Formula; System; Functional; Fluorine-chlorine distance in the transition-state geometry, for the bond that breaks [Å]; Lower bound on the imaginary frequency of the transition state [cm⁻¹]
SrTiO3(001) (tetragonal phase, TiO2 termination, no adsorbates); etch step ClF3(g) → Cl (on 2 O) + 3 F (each on 1 Ti) (ClF3 breaking its Cl-F bond), cell area 1.21 nm²; r2SCAN+rVV10; 2.61; 35